Simulation summary

At the MACE-MPA-0+D3(BJ) (machine-learned potential) level, Ti6In2Se [Fm-3m] shows a ν_VRH of 0.354, a longitudinal wave speed cL in a polycrystal of 5.303 km/s, a vt (polycrystal) of 2.518 km/s and an elastic Debye temperature θD of 322.3 K.